Calculated properties

a single Al adatom on Al(111) with Bi in a quarter of its top layer by r2SCAN+rVV10 (remark: not checked against measurements; a lower route may have been missed; the adatom is metastable, as it's lower once it enters or rearranges the surface; it may sink or react before it hops; the added element's arrangement is assumed) → activation energy for adatom exchange with a surface atom 0.276 eV